Calculated properties

amorphous InGaZnO4, H atom (of a hydroxyl; nearest O at 1.013 and 1.51 Å; its O has Ga at 1.89 Å (which has 5 O), In at 2.08 Å (5 O)) at interstitial H (charge +1; as a hydroxyl; nearest metals Ga at 2.5 Å, In at 2.6 Å, In at 2.7 Å, In at 2.9 Å and Ga at 2.9 Å)
functional: LAK on r²SCAN geometries
remark: such values missed their lab check, which had only other elements; a learned potential made the glass; includes a lasting rearrangement of the glass
²H quadrupole coupling C_Q (eQV_zz/h): 0.157 MHz
EFG tensor asymmetry: 0.08